Simulation summary

1. bond-breaking step SiH4* → SiH3* + hydrogen adatom on molybdenum (110) with a preadsorbed (CH3)3CN density of 2.9 nm⁻², A = 1.75 nm²: rev-vdW-DF2 (remark: this method missed its lab check on clean surfaces' barriers; an adsorbed state may be short-lived) reverse barrier referenced to the products adsorbed separately 0.59 eV